Calculated properties

* tetragonal PtInGa (P4/nmm): r²SCAN theoretical E_gap 0.00 eV
* ScNi7O12 (Im-3): r²SCAN magnetic moment 0.32 μB/atom
* monoclinic CuGa2Te4 (C2): r²SCAN+rVV10 volume per atom 28.6 Å³ per atom
* orthorhombic Li2MgCl2Br2 (Cmmm): SevenNet-0+D3(BJ) (machine-learned potential) GH 17.14 GPa, Young's modulus (Voigt–Reuss–Hill average) 44.01 GPa, ν (Hill average) 0.283, polycrystalline longitudinal elastic wave velocity vl 4.244 km s⁻¹, aggregate shear-wave velocity VS 2.333 km s⁻¹, Debye characteristic temperature from elastic data 284.1 K